Simulation summary

Calculations on the reaction Mg* + 2 Cl* + CO(g) → Mg vacancy + MgCl2(CO)(g) at a top Mg atom (originally bonded to 5 Cl) on (101̄4) MgCl₂ surface (1.56 nm² cell) with rev-vdW-DF2//r2SCAN+rVV10 (remark: not checked against measurements) yield an overall reaction energy per removed atom of 2.65 eV. Calculations on the reaction Zn* + 2 F* + 2 CH3OH(g) → Zn vacancy + Zn(OCH3)2(g) + 2 HF(g) at a top Zn atom (originally bonded to 5 F) on (110) ZnF₂ surface (1.65 nm² cell) with HSE06-D3(BJ)//r2SCAN+rVV10 (remark: r2SCAN+rVV10 missed its lab check on which materials etch) yield an overall reaction energy per removed atom of 4.36 eV. Calculations on the etch reaction HfF4(s) + 2 CH3OH(g) → HfF2(OCH3)2(g) + 2 HF(g) of HfF₄ in its bulk form (C2/c) with rev-vdW-DF2//r2SCAN+rVV10 (remark: only r2SCAN+rVV10 has a lab check's verdict) yield an overall reaction energy per removed atom of 2.73 eV. Calculations on the reaction Hf* + 4 F* + 3 HI(g) → Hf vacancy + HfFI3(g) + 3 HF(g) at a top Hf atom (originally bonded to 6 F) on a-HfF₄ (1.39 nm² cell) with HSE06-D3(BJ)//r2SCAN+rVV10 (remark: r2SCAN+rVV10 missed its lab check on which materials etch; one site of one small amorphous model) yield an overall reaction energy per removed atom of 3.37 eV. With RPBE//r2SCAN+rVV10, we obtain for the reaction Hf* + 4 F* + 2 NH3(g) → Hf vacancy + HfF4(NH3)2(g) at a top Hf atom (originally bonded to already come out onto the surface, 6.3 Å from its site, and has 6 F) on fluorinated monoclinic HfO2(-111), with 18.3 F per nm² (in a rebuilt form of the surface, 1.31 nm² cell) (remark: not checked against measurements; the surface has many rebuilt forms, and lower ones may exist; the surface is metastable, as it has a lower form) an overall reaction energy per removed atom of -0.20 eV. Calculations on the reaction In* + 3 F* + SiBr4(g) → In vacancy + InF2Br(g) + SiFBr3(g) at a top In atom (originally bonded to 3 O and 3 F) on fluorinated bixbyite In2O3(111), with 3.4 F per nm² (1.78 nm² cell) with RPBE//r2SCAN+rVV10 (remark: r2SCAN+rVV10 missed its lab check on which materials etch) yield an overall reaction energy per removed atom of 2.59 eV. Calculations on the reaction Ni* + 2 Cl* + NH3(g) → Ni vacancy + NiCl2(NH3)(g) at a top Ni atom (originally bonded to 5 Cl) on (101̄4) NiCl₂ surface (1.44 nm² cell) with rev-vdW-DF2//r2SCAN+rVV10 (remark: not checked against measurements) yield an overall reaction energy per removed atom of 1.70 eV. Calculations on the reaction Ga* + 3 F* + CH4(g) → Ga vacancy + GaF2(CH3)(g) + HF(g) at a top Ga atom (originally bonded to 5 F) on a-GaF₃ (1.39 nm² cell) with RPBE//r2SCAN+rVV10 (remark: r2SCAN+rVV10 missed its lab check on which materials etch; one site of one small amorphous model) yield an overall reaction energy per removed atom of 2.18 eV. Calculations on the etch reaction ZnO(s) + 2 Htfac(g) → Zn(tfac)2(g) + H2O(g) (tfac = trifluoroacetylacetonate) of bulk ZnO (P63mc) with RPBE//r2SCAN+rVV10 (remark: only r2SCAN+rVV10 has a lab check's verdict) yield an overall reaction energy per removed atom of -0.20 eV. With HSE06-D3(BJ)//r2SCAN+rVV10, we obtain for the etch reaction LaF3(s) + H2O(g) → LaF2(OH)(g) + HF(g) of LaF₃ in its bulk form (P-3c1) (remark: only r2SCAN+rVV10 has a lab check's verdict) an overall reaction energy per removed atom of 5.08 eV. Calculations on the reaction Ga* + 3 F* + 2 Hacac(g) → Ga vacancy + GaF(acac)2(g) + 2 HF(g) at a top Ga atom (originally bonded to 3 F and 2 O) on fluorinated β-Ga2O3(010), with 11.6 F per nm² (1.37 nm² cell) with ωB97M-V//r2SCAN+rVV10 (remark: r2SCAN+rVV10 missed its lab check on which materials etch; the surface is metastable, as it has a lower form) yield an overall reaction energy per removed atom of 3.72 eV. With r2SCAN+rVV10, we obtain for the reaction Al* + 3 F* + Hacac(g) → Al vacancy + AlF2(acac)(g) + HF(g) at a top Al atom (originally bonded to 5 F) on a-AlF₃ (1.39 nm² cell) (remark: this method missed its lab check on which materials etch; one site of one small amorphous model) an overall reaction energy per removed atom of 3.20 eV. Calculations on the reaction Al* + 3 F* + 2 H2(g) → Al vacancy + AlH2F(g) + 2 HF(g) at a top Al atom (originally bonded to 2 O and 2 F) on amorphous Al₂O₃ surface with an F coverage of 7.2 nm⁻² (1.11 nm² cell) with RPBE//r2SCAN+rVV10 (remark: r2SCAN+rVV10 missed its lab check on which materials etch; one patch of a glass that a learned potential made; the surface is metastable, as it has a lower form) yield an overall reaction energy per removed atom of 4.84 eV. With RPBE//r2SCAN+rVV10, we obtain for the reaction Hf* + 4 Cl* + 3 Hhfac(g) → Hf vacancy + HfCl(hfac)3(g) + 3 HCl(g) at a top Hf atom (originally bonded to 4 O and 3 Cl) on chlorinated monoclinic HfO2(-111), with 9.2 Cl per nm² (1.31 nm² cell) (remark: r2SCAN+rVV10 missed its lab check on which materials etch; includes the strain of a crowded layer; may include a rearrangement of the surface) an overall reaction energy per removed atom of -2.23 eV. With r2SCAN+rVV10, we obtain for the reaction Cu* + 2 HCl(g) + 2 pyridine(g) → CuCl2(py)2(g) + H2(g) (py = pyridine) at the added Cu atom (originally bonded to 3 Cu) on Cu(111) with an adatom (1.37 nm² cell) (remark: not checked against measurements) an overall reaction energy per removed atom of -1.85 eV. With RPBE//r2SCAN+rVV10, we obtain for the reaction Sn* + 4 F* + 2 HCl(g) → Sn vacancy + SnF2Cl2(g) + 2 HF(g) at a top Sn atom (originally bonded to 6 F) on (001) SnF₄ surface (1.65 nm² cell) (remark: r2SCAN+rVV10 missed its lab check on which materials etch) an overall reaction energy per removed atom of 0.73 eV. Calculations on the reaction Hf* + 4 F* + SiCl4(g) → Hf vacancy + HfF3Cl(g) + SiFCl3(g) at a top Hf atom (originally bonded to 6 F) on a-HfOF₂ (1.39 nm² cell) with r2SCAN+rVV10 (remark: this method missed its lab check on which materials etch; one site of one small amorphous model) yield an overall reaction energy per removed atom of 2.59 eV. With HSE06-D3(BJ)//r2SCAN+rVV10, we obtain for the reaction In* + 3 F* + 3 SiI4(g) → In vacancy + InI3(g) + 3 SiFI3(g) at a top In atom (originally bonded to 6 F) on (011̄2) InF₃ surface (1.17 nm² cell) (remark: r2SCAN+rVV10 missed its lab check on which materials etch) an overall reaction energy per removed atom of 0.47 eV. Calculations on the etch reaction MgF2(s) + CH3OH(g) → MgF(OCH3)(g) + HF(g) of MgF₂ in its bulk form (P42/mnm) with ωB97M-V//r2SCAN+rVV10 (remark: only r2SCAN+rVV10 has a lab check's verdict) yield an overall reaction energy per removed atom of 4.83 eV. With r2SCAN+rVV10, we obtain for the reaction Y* + 3 F* + 3 CH3OH(g) → Y vacancy + Y(OCH3)3(g) + 3 HF(g) at a top Y atom (originally bonded to 8 F) on (010) YF₃ surface (1.66 nm² cell) (remark: this method missed its lab check on which materials etch) an overall reaction energy per removed atom of 8.34 eV. With RPBE//r2SCAN+rVV10, we obtain for the reaction Sc* + 3 F* + 3 CH4(g) → Sc vacancy + Sc(CH3)3(g) + 3 HF(g) at a top Sc atom (originally bonded to 5 F) on ScF₃(100) at its fivefold site (1.62 nm² cell) (remark: r2SCAN+rVV10 missed its lab check on which materials etch; the vacancy's form may be peculiar to r2SCAN+rVV10) an overall reaction energy per removed atom of 12.55 eV. With rev-vdW-DF2//r2SCAN+rVV10, we obtain for the reaction Ir* + 2 HCl(g) + CO(g) → IrCl2(CO)(g) + H2(g) at the added Ir atom (originally bonded to 3 Ir) on Ir(111) with an adatom (1.59 nm² cell) (remark: not checked against measurements; its electronic state is in doubt) an overall reaction energy per removed atom of -0.76 eV. With r2SCAN+rVV10, we obtain for the etch reaction ZrF4(s) + Hacac(g) → ZrF3(acac)(g) + HF(g) of bulk ZrF4 (C2/c) an overall reaction energy per removed atom of 2.36 eV.